Computed values

Calculations on the (1 0 1) face of scheelite-type sodium technetate(VII) with r2SCAN+rVV10 (remark: about 1.1 eV more on a face of like energy) yield a semi-local DFT electron affinity (EA) of 4.16 eV and a semilocal IP of 7.24 eV.